Calculated properties

formula	symmetry	case	functional	result
trigonal Bi3Pb2Ti3Cs	P-3m1, trigonal	-	r²SCAN+rVV10	mean atomic volume 30.7 A^3/atom
In3Al3SiS8	P4222	-	r²SCAN+rVV10	shear modulus 22 GPa; E 53 GPa
rhombohedral Cu2LuDyO4	R-3m, rhombohedral	-	r²SCAN	energy separation to the next band at the valence band maximum 0.02 eV
tetragonal GeSiO4	I-4, tetragonal	-	r²SCAN	shear modulus 25 GPa; E 58 GPa
SrRuO3(O2)	P-1	-	HSE06	calculated energy band gap 2.07 eV
Ta5S	P4/nmm	-	r²SCAN+rVV10	net spin moment 0.00 Bohr magnetons per atom
orthorhombic YNaSiO4	Pnma, orthorhombic	F on the O site	the study of a defect in HSE06 (on r²SCAN's structures)	impurity donor depth below the bottom of the conduction band with the HSE06 hybrid functional 1.46 eV; EA − E_VBM of the defect (HSE06) 4.61 eV; ionisation energy of the defect's deepest level with respect to the nearer band edge (HSE06) 1.46 eV
tetragonal HoSe2	P4/nmm, tetragonal	-	r²SCAN	theoretical density 7.95 g/cc; E_compound − E_competing phases 50 meV per atom; DOS at EF 0.13 per eV per atom